[DD-r²SCAN] theta-aluminum(III) oxide, N_O–N_O, minimum-energy configuration at every charge state (remark: not checked against measurements): algebraically smallest eigenvalue of P_ij, the elastic dipole tensor, in the 0 charge state (positive if the crystal expands) = -9.6 eV, intermediate eigenvalue of the elastic dipole tensor in charge state 0 (positive for lattice expansion) = 8.5 eV, largest eigenvalue of the defect force-dipole tensor at charge 0 (positive when the defect expands the lattice) = 11.7 eV
[HSE06 hybrid DFT] ZrSiO4 in I41/amd, La on Zr's site next to N on O's site, charge 0, spin 1, about Cs symmetry, nucleus: Si with 3 O at 1.58 to 1.60 Å and 1 N at 1.79 Å, 1.79 Å from the atom with the most spin (remark: the ground state is unsure; the isotropic part lacks core polarization): isotropic hyperfine constant a(²⁹Si) = 24.5 MHz, silicon-29 dipolar hyperfine coupling constant (A∥ − A_iso)/2 = -0.35 MHz
[RPBE] Mo in Im-3m, ordered alloy with Re on 1 of 16 Mo sites, neutral Mo15Re cell of symmetry Pm-3m, in tension along [100], other stresses relaxed: true tensile stress σ at ε = 12.5% = 26.2 GPa, true tensile stress σ at ε = 13.8% = 25.4 GPa, true tensile stress σ at ε = 15% = 23.3 GPa
[HSE06-D3(BJ)//r²SCAN+rVV10] otherwise bare InAs(110), reaction Cl* + H* → HCl(g) (recombinative desorption) at two bonded surface atoms (In-Cl and As-H), 1.57 nm² surface cell (remark: r2SCAN+rVV10 missed its lab check on barriers): energy barrier = 1.29 eV, E_a,rev (from adsorbed products) = 0.40 eV
[HSE06 on r²SCAN geometries] amorphous Ga-Zn oxide (Ga:Zn = 1:5), O atom (bonded to 1 Ga and 2 Zn; 3.00 Å from the defect) at an O vacancy with one H 2.3 Å away (charge -1; as H on metal; the missing O was bonded to 1 Ga and 3 Zn; the metals nearest to the vacant site are Zn at 1.3 Å, Ga at 1.5 Å, Zn at 2.0 Å, Zn at 2.4 Å and Zn at 3.5 Å) (remark: such values missed their lab check; a learned potential made the glass; metals trap two of the electrons, and in HSE06 such forms are almost never as stable as charge +1): ¹⁷O quadrupole coupling constant (C_Q) = 3.96 MHz
[LAK on r²SCAN geometries] ZnO:Mn (P6₃mc) with [Mn] = 5.9×10²⁰ cm⁻³ (1.39% of Zn sites), periodic neutral impurities, r2SCAN lattice of the undoped host, spin-orbit coupling neglected (remark: not checked against measurements): doping-induced valence-band-edge shift ΔE_v for the lowest split component (majority spin) = -0.036 eV, spectral weight of the lowest level of the split valence band edge (majority spin) = 86 %, shift due to doping of the second-lowest majority-spin level arising from the splitting of the valence band maximum (VBM) = 0.821 eV, majority-spin spectral weight of the second-lowest VBM sublevel = 9 %
[PBEsol on HSE06 geometries] Si3N4 on the polar faces of GaN, N dangling bond (backed by two Si and one Ga) (charge 0; spin moment 1 μB; 1.3 Å into the amorphous Si3N4 from the interface at the Ga face (0001) of GaN; nearest its centre are N at 0.0 Å, Si at 1.7 Å and Si at 1.8 Å) in a stack (remark: atoms' shifts narrowly missed their lab check; one small model of the interface; the carrier is trapped on other atoms nearby): initial-state N 1s XPS shift produced by the defect at a single atomic site 0.0 Å from its center = -1.36 eV, initial-state Si 2p XPS shift produced by the defect at a single atomic site 1.7 Å from its center = -0.53 eV, initial-state Si 2p XPS shift produced by the defect at a single atomic site 1.8 Å from its center = -0.83 eV, initial-state Ga 2p XPS shift produced by the defect at a single atomic site 2.0 Å from its center = -0.48 eV, initial-state N 1s XPS shift produced by the defect at a single atomic site 2.6 Å from its center = 0.31 eV, initial-state N 1s XPS shift produced by the defect at a single atomic site 2.8 Å from its center = 0.28 eV
[HISS] ordinary Hf-O bond near the o-phase Hf0.5Zr0.5O2(100)/a-SiO2 interface, 0.2 Å into the orthorhombic Hf0.5Zr0.5O2 from interface 1, total charge 0, reaction: among the atoms of Hf-O + HF, a step that breaks Zr-O, Hf-O, Hf-O, Hf-O, Si-O and F-H and forms Zr-O, Hf-O, Hf-O, Si-F and O-H (remark: one path at one site in one model; an end point may not be fully relaxed; the path dips below its end; not checked against measurements): final-state energy relative to the isolated neutral site and gas-phase HF = -0.27 eV